Simulation summary

## clean TiN(100), reaction RuCpEt(CO)2 → Ru(C5H5)Et(CO)* + CO* (RuCpEt(CO)2 = dicarbonyl(cyclopentadienyl)(ethyl)ruthenium) at a full inhibitor layer of butanethiol (bound by BuSH → C4H9S* + ½ H2; 5.6 per nm²), less one molecule per cell,, 1.78 nm² periodic slab, gas held at 10 Pa
transition-state theory on r²SCAN+rVV10 results
remark: not checked against measurements; a higher saddle may lie on the way; a spectator ligand has slipped on or left its metal; an unconfirmed saddle; its electronic state is in doubt; the inhibitors move aside, over an unknown barrier; the product can fall back, so it assumes a further step that takes 1 s; the reference layer relaxed to a lower form; with estimated vibrations
log10 of the net rate per site in s⁻¹ at 150 °C, ignoring competing reactions: -37.3
log10 of the net rate per site in s⁻¹ at 250 °C, ignoring competing reactions: -33.3
log10 of the net rate per site in s⁻¹ at 350 °C, ignoring competing reactions: -30.5

## aminated monoclinic HfO2(001), with 3.8 bridging NH2 and 3.8 bridging OH per nm², reaction C4H9S* + H* → BuSH at a full inhibitor layer of butanethiol (bound by BuSH + NH2* → C4H9S* + NH3; 3.8 per nm²), 1.06 nm² cell
transition-state theory on HSE06-D3(BJ)//r²SCAN+rVV10 results
remark: r2SCAN+rVV10 missed its lab check on layers' densities and losses; a lower path may exist; the slab has a lower form
log10 of the net rate per site in s⁻¹ at 150 °C, ignoring competing reactions: -3.7
log10 of the net rate per site in s⁻¹ at 250 °C, ignoring competing reactions: 0.7
log10 of the net rate per site in s⁻¹ at 350 °C, ignoring competing reactions: 3.5
log10 of the net rate per site in s⁻¹ at 450 °C, ignoring competing reactions: 5.4

## amorphous SiO2 (4.1 OH per nm²) after chemisorption of Mo(PhEt)2 as O-Mo(PhEt)(PhEt·H)* at O-H* sites, with no ligand released, reaction Mo(PhEt)(PhEt·H)* + H2 → MoH(PhEt)(PhEt·H)* + H* (with that H on an atom that held the fragment, and then MoC16H22 leaves to the gas), 1.45 nm² periodic slab, gas held at 10 Pa
transition-state theory on optB88-vdW//r²SCAN+rVV10 results
remark: not checked against measurements; a lower path may exist; an approximate top, which may be no true saddle; an upper limit; one patch of a glass that a learned potential made; the precursor's own reaction is doubtful; the saddle covers only part of the step; the slab has a lower form
log10 of the net rate per site in s⁻¹ at 150 °C, ignoring competing reactions: -10.7
log10 of the net rate per site in s⁻¹ at 250 °C, ignoring competing reactions: -6.9
log10 of the net rate per site in s⁻¹ at 350 °C, ignoring competing reactions: -4.6
log10 of the net rate per site in s⁻¹ at 450 °C, ignoring competing reactions: -3.2

## bare W(110), reaction Hf(MeCp)2Me(OMe) → Hf(MeCp)2(OMe)* + Me* (Hf(MeCp)2Me(OMe) = methoxo(methyl)bis(methylcyclopentadienyl)hafnium) at a full inhibitor layer of aniline (bound by aniline → C6H6N* + ½ H2; 2.7 per nm²), 1.48 nm² cell, gas at 10 Pa
transition-state theory on optB88-vdW//r²SCAN+rVV10 results
remark: not checked against measurements; a product has no bond to the surface, and might desorb; from a constrained structure, not a true saddle; its electronic state is in doubt; the product can fall back, so it assumes a further step that takes 1 s; with estimated vibrations
log10 of the net rate per site in s⁻¹ at 150 °C, ignoring competing reactions: -38.2
log10 of the net rate per site in s⁻¹ at 250 °C, ignoring competing reactions: -34.2
log10 of the net rate per site in s⁻¹ at 350 °C, ignoring competing reactions: -31.5

## bare ruthenium(0001), reaction Ru(tmm)(CO)3 → C7H5O3Ru* + H* (by C-H scission; Ru(tmm)(CO)3 = tricarbonyl(trimethylenemethane)ruthenium) at a full inhibitor layer of (dimethylamino)dimethyl(octyl)silane (bound by SiMe2(nOct)(NMe2) → SiC12H28N* + ½ H2; 1.9 per nm²), 1.57 nm² periodic slab, gas held at 10 Pa
transition-state theory on r²SCAN+rVV10 results
remark: not checked against measurements; an unconfirmed saddle; assumes that the H is carried off; no path to this product was searched; with estimated vibrations
log10 of the net rate per site in s⁻¹ at 150 °C, ignoring competing reactions: 0.9
log10 of the net rate per site in s⁻¹ at 250 °C, ignoring competing reactions: 0.5
log10 of the net rate per site in s⁻¹ at 350 °C, ignoring competing reactions: 0.2

## bare copper(111), reaction HfCp(OMe)3 → Hf(C5H5)(OMe)2* + OMe* (HfCp(OMe)3 = (cyclopentadienyl)trimethoxohafnium) at a full inhibitor layer of acetylacetone (enol) (bound by Hacac → C5H7O2* + ½ H2; 2.7 per nm²), 1.48 nm² periodic slab, gas held at 10 Pa
transition-state theory on rev-vdW-DF2//r²SCAN+rVV10 results
remark: not checked against measurements; a product has no bond to the surface, and might desorb; an unconfirmed saddle; the inhibitors move aside, over an unknown barrier; the product can fall back, so it assumes a further step that takes 1 s; with estimated vibrations
log10 of the net rate per site in s⁻¹ at 150 °C, ignoring competing reactions: -9.1
log10 of the net rate per site in s⁻¹ at 250 °C, ignoring competing reactions: -10.5
log10 of the net rate per site in s⁻¹ at 350 °C, ignoring competing reactions: -11.4